Calculated properties

| crystal | space group | case | method | result |
|---|---|---|---|---|
| O3 Ru1 Ti1 | R3c | - | MACE-MPA-0 (machine-learned potential) | cell volume per atom 10 Å^3/atom |
| I2 O6 S1 | C2/c | 2D form, 1 layer | HSE06@PBE | computed minimum direct band gap 3.490 eV |
| ordered Ge0.5Sn2.5N4 | Pm | - | MACE-MPA-0 (machine-learned potential) | cell volume per atom 16 Å^3/atom |
| TiVRuC | P-3m1 | Ir substituting for Ru, 12.5% Ir | DFT (PBE) | electronic density of states near the Fermi level (within about 0.4 eV) 0.729 states/eV per atom |
| thortveitite-type Mg2As2O7 | - | (1 1 0) facet, 15.5 Å film | DFT (PBE) | electron affinity χ 4.3 eV |
| Li5VP2O9 | I4/mcm | neutral Li-on-P antisite, 34-atom cell | DFT (PBE) | computed largest gap near EF 0.804 eV; computed HOMO-LUMO gap 0.331 eV |
| ordered Hg0.5Zn0.5S0.5Se0.5 | P3m1 | (11-20) facet, 6.1 Å film | DFT (PBEsol) | mean distance to the closest neighbouring atom 2.394 angstrom; slab thickness between the outermost nuclei 4.827 angstrom; min. internuclear distance 2.252 angstrom |
| rammelsbergite (NiAs2) | - | (0 1 0) facet, 14.4 Å film | DFT (PBEsol) | WF 4.9 eV |